Within r²SCAN+rVV10, vacancy-compensated Sc-doped Hf₀.₂₅Zr₀.₇₅O₂ in the antipolar Pbca structure, 6.25% Sc on cation sites, 1.56% V_O on O sites (σ = 0, single SQS configuration, Zr₂₃Hf₇Sc₂O₆₃) is found to have an effective coordination number of Sc of 6.3, a mean bond length of Sc of 2.143 Å, an effective coordination number of Zr of 6.8, a mean bond length of Zr of 2.146 Å, an effective coordination number of Hf of 6.7 and a mean bond length of Hf of 2.128 Å.
polar orthorhombic (Pca21) ZrO2 with Sc on 6.25% of the cation sites and W on 3.12% of the cation sites (stress-free, one quasi-random Zr29Sc2WO64 cell) was studied in r²SCAN+rVV10, where its effective coordination number of Sc equals 6.5, its mean bond length of Sc equals 2.151 Å, its effective coordination number of Zr equals 6.7, its mean bond length of Zr equals 2.144 Å, its effective coordination number of W equals 6.2 and its mean bond length of W equals 1.963 Å.
Within r²SCAN+rVV10, tetragonal (P42/nmc) HfO2 with Sc on 6.25% of the cation sites and H on 3.12% of the anion sites (stress-free, one quasi-random Hf30Sc2O62H2 cell) is found to have an effective coordination number of Sc of 6.2, a mean bond length of Sc of 2.110 Å, an effective coordination number of Hf of 6.6, a mean bond length of Hf of 2.133 Å, an effective coordination number of O of 3.3 and a mean bond length of O of 2.134 Å.
Within r²SCAN+rVV10, ZrO₂:Sc,W (12.5 and 6.25 cat%, respectively) in the monoclinic P21/c phase (σ = 0, single SQS configuration, Zr₂₆Sc₄W₂O₆₄) is found to have an effective coordination number of Sc of 6.6, a mean bond length of Sc of 2.151 Å, an effective coordination number of Zr of 6.7, a mean bond length of Zr of 2.137 Å, an effective coordination number of W of 6.2 and a mean bond length of W of 1.967 Å.